Calculated properties

When AuIn₅Te₈ in C2 is calculated with r2SCAN+rVV10, the highest phonon frequency is 188 cm-1, the highest longitudinal phonon frequency at gamma is 188 cm-1, the mean phonon frequency is 103 cm-1, the Debye temperature of the mean phonon frequency is 198 K, the widest phonon gap is 16 cm-1 and the zero point energy is 19.2 meV/atom. We ran r2SCAN on GaOF in P4₁2₁2 and found that its highest phonon frequency is 819 cm-1, its highest longitudinal phonon frequency at gamma is 819 cm-1, its mean phonon frequency is 358 cm-1, its Debye temperature of the mean phonon frequency is 687 K, its widest phonon gap is 107 cm-1 and its zero point energy is 66.6 meV/atom.